First-principles data

DFT (r2SCAN) run on magnesium substituted for silicon at the (110) twin boundary in MnP-structured NiSi, substituting on the most compressed Si site, one solute atom per 0.68 nm² (remark: not checked against measurements) finished: segregation energy relative to a substitutional site in bulk NiSi (negative = favorable segregation) = -0.41 eV